DFT results

gaseous CdO, name: cadmium monoxide by binary-encounter-Bethe (BEB) theory on Hartree-Fock orbitals with an ωB97M-V threshold (remark: not checked against measurements; spin-contaminated) -> total electron ionization cross section at 10 eV 0.204 Å², total electron ionization cross section at 12 eV 0.484 Å², total electron ionization cross section at 15 eV 1.12 Å², total electron ionization cross section at 20 eV 2.06 Å², total electron ionization cross section at 30 eV 3.61 Å², total electron ionization cross section at 50 eV 5.10 Å²
short-circuited TiN(111)/Hf<sub>0.5</sub>Zr<sub>0.5</sub>O<sub>2</sub>(001)/TiN(111) capacitor with a polar Pca2_1 film and Ti-terminated electrodes, 8 cation planes thick, ordered alloy, rock-salt TiN strained to fit the film, abrupt single-domain model, polarization counted from cubic fluorite, with 1/6 O removed for each outermost cation at its top interface, polarized away from the top interface, planes counted from the interface that the polarization points away from by r2SCAN+rVV10 (remark: not checked against measurements; the film became distorted at an interface) -> g(E<sub>F</sub>) for cation layer 1 0.26 per eV per cation, g(E<sub>F</sub>) for cation layer 2 0.017 per eV per cation, g(E<sub>F</sub>) for cation layer 3 0.0025 per eV per cation, g(E<sub>F</sub>) for cation layer 4 0.00042 per eV per cation, g(E<sub>F</sub>) for cation layer 5 0.0014 per eV per cation, g(E<sub>F</sub>) for cation layer 6 0.017 per eV per cation
t-phase HfO<sub>2</sub> (space group P42/nmc) with 3.12 cation% Ce, stress-free, one quasi-random Hf31CeO64 cell by r2SCAN+rVV10 -> effective coordination number of Ce 7.6, d<sub>mean</sub>(Ce), bond length 2.287 Å, effective coordination number of Hf 6.6, d<sub>mean</sub>(Hf), bond length 2.141 Å, effective coordination number of O 3.3, d<sub>mean</sub>(O), bond length 2.145 Å
hydroxylated wurtzite ZnO(0001) with 5.6 bridging OH/nm², reaction OH* + aniline → NHPh* + H2O (surface group's replacement), 1.08 nm² cell by r2SCAN+rVV10 (remark: the polar slab has an unscreened field) -> R(H-O) in the transition-state geometry, new bond 1.18 Å, R(Zn-N) in the transition-state geometry, new bond 2.01 Å, TS bond length of the N–H bond that is cleaved 1.34 Å, length of the shortest of 3 scissile Zn–O bonds in the TS geometry 1.98 Å, TS bond length r(Zn–O), longest of 3 bonds broken in the reaction 3.36 Å, lower limit of the transition-state imaginary frequency 519 cm-1
indium monophosphide, substitutional Sb on the P site, with the pure elements as reservoirs by HSE06 (remark: not checked against measurements) -> formation energy ΔE<sub>f</sub> with the Fermi level at the center of the bandgap 0.67 eV, equilibrium charge state for a mid-gap Fermi level 0.00 e, E<sub>f</sub>(q = 0, E<sub>F</sub> = E<sub>VBM</sub>) 0.67 eV
Mg/Hf co-doped zinc-blende GaN (16.7% Mg and 16.7% Hf, as fractions of cation sites), stress-free, one quasi-random Ga32Mg8Hf8N48 cell by r2SCAN+rVV10 (remark: not checked against measurements) -> energy relative to the wurtzite phase 26.1 meV per formula unit
SiGe (space group F-43m) doped with 3.7×10²⁰ cm⁻³ Al occupying 1.56% of the Ge sublattice, ordered alloy, periodic array of neutral dopants, at the undoped r2SCAN lattice, no spin-orbit coupling by r2SCAN (remark: the same calculation in HSE06 missed its lab check) -> hole Drude effective mass 0.305 mₑ, bare plasma energy 1.29 eV
amorphous In-Ga-Zn oxide (In:Ga:Zn = 2:1:2), O atom (bonded to 3 In and 1 Zn at 1.95 to 2.64 Å), defect-free, quenched sample 4 by LAK on r2SCAN geometries (remark: such values missed their lab check; a learned potential made the glass) -> C_Q(¹⁷O) 2.47 MHz